Relaxed structures from a DFT study of the aqueous cleavage of the Si-O bond of SiF3-OSiH3 (a cluster model of SiO2) by F⁻; 3 further explicit waters

They can include metastable forms and fragments. Learned potentials proposed many of the starting structures.

An intermediate (4 F, 9 H, 4 O and 2 Si atoms, charge -1, singlet), relaxed in B3LYP-D4 in a continuum of water:
19
pbc="F F F"
F -1.135 2.098 1.377
Si 0.175 1.385 0.706
F 1.12 2.696 1.223
F 1.054 0.382 1.657
O 0.636 1.58 -0.866
Si 1.675 2.58 -1.672
F -2.216 -1.116 1.794
O -1.343 -3.468 0.906
O 0.124 -2.101 -0.972
O -0.9 0.05 0.238
H 3.059 2.434 -1.161
H 1.251 3.996 -1.555
H 1.636 2.175 -3.097
H -1.7 -2.644 1.324
H -0.804 -3.889 1.592
H -0.361 -2.711 -0.36
H -0.234 -2.284 -1.854
H -1.558 -0.492 1.026
H -0.478 -0.673 -0.306
